First-principles data

1. PuCs3S3 in P-1: r2SCAN+rVV10 shifted to the HSE06 gap principal refractive index at 589 nm (25° from b) 1.86, refractive index (589 nm, 32° from c) 1.90, principal refractive index at 589 nm (59° from a) 2.00
2. Zn4Mg3Ca in Pmma: DFT-r2SCAN average Bader volume of Ca 14.7 Å^3, average Bader volume of Mg 8.1 Å^3, average Bader volume of Zn 29.2 Å^3